Calculated properties

Task: estimate the HSE06 result for potassium pentafluoroantimonate(III) (K2SbF5) (Cmcm).
Answer: calculated smallest valence-to-conduction band separation at the same k-point 6.23 eV, calculated SOC-corrected band gap 6.05 eV and calculated smallest same-k valence-to-conduction gap with SOC 6.20 eV

Q: What does r²SCAN+rVV10 give for natron (Na2CO3·10H2O)?
A: The energy above the convex hull is 0.0 meV per atom, the atomisation energy per atom is 3.82 eV per atom and the ρ is 1.56 g cm⁻³.
Measurements on it find a density of 1.44 g/cm³ (monoclinic, 288 K).

Q: What does r²SCAN give for FeNb6W (I4/mmm)?
A: The Nb-4d N(EF) per eV per Nb atom is 0.64, the W-5d N(EF) per eV per W atom is 0.53 and the Fe-3d N(EF) per eV per Fe atom is 0.55.

Task: estimate the r²SCAN result for AuLa3Ni8 (R3m).
Answer: mean Bader basin volume V_Bader of La 18.7 Å3, mean Bader basin volume V_Bader of Ni 13.6 Å3 and mean Bader basin volume V_Bader of Au 20.4 Å3

Q: What does r²SCAN give for NdFeGe2 (P-1)?
A: The ⟨q_Bader⟩(Nd) is 1.52 e, the ⟨q_Bader⟩(Fe) is -0.05 e and the ⟨q_Bader⟩(Ge) is -0.73 e.

Task: estimate the r²SCAN+U result for FeIn2PuO8 (Cmmm).
Answer: electron effective mass mn* (density of states) 3.3 m0, electron effective density of states (Nc) at 300 K 1.5e+20 per cm³, CB1–CB2 separation within the CBM spin channel 0.26 eV, mh* 1.7 m0, DOS effective mass m*_DOS (holes) 2.7 m0 and effective valence band density of states (300 K) 1.1e+20 per cm³

Task: estimate the r²SCAN+U result for BCoH2O6P (P3_121).
Answer: ⟨q_Bader⟩(Co) 1.50 e, ⟨q_Bader⟩(H) 0.62 e, ⟨q_Bader⟩(B) 2.46 e, ⟨q_Bader⟩(P) 3.89 e and ⟨q_Bader⟩(O) -1.52 e

Q: What does r²SCAN give for BiMn4Sb3 (Pmm2)?
A: The Fermi-level DOS including spin-orbit effects is 0.40 per eV per atom.

Q: What does r²SCAN give for Al5Mn2Ti (I4/mmm)?
A: The free-carrier plasma energy without interband screening is 2.92 eV, the unscreened plasma energy (minimum over polarisation directions) is 1.94 eV, the lowest plasmon energy is 17.34 eV, the total solar absorptance of an opaque surface is 44 %, the T_lum (film thickness 10 nm) is 19 % and the width of the hyperbolic region is 0.00 eV.

Task: estimate the r²SCAN+rVV10 result for Mn2Te4Zr (C2/m).
Answer: volume scaling exponent of the magnetic moment 0.21 and bulk modulus 46.1 GPa

Q: What does HSE06 give for MgSbSn (Cm)?
A: The calculated SOC-corrected band gap is 0.00 eV.

Q: What does r²SCAN give for AuBa2O6Sc (R-3m)?
A: The ⟨q_Bader⟩(Ba) is 1.62 e, the ⟨q_Bader⟩(Au) is 1.67 e, the ⟨q_Bader⟩(Sc) is 2.04 e and the ⟨q_Bader⟩(O) is -1.16 e.